First-principles data

With PBEsol, we obtain for neutral Rb_i in RbScFeCl6 in P312, #149 (27-atom host supercell) a total spin magnetic moment of the cell of 11 μ_B and a largest single-site spin moment (m_max) of 3.209 μ_B.